Calculated properties

La2CdSnO6 (P21/c), (001) surface, 9.0 Å film / MACE-MPA-0+D3(BJ) (machine-learned potential) / surface energy σ: 1.1 J/m²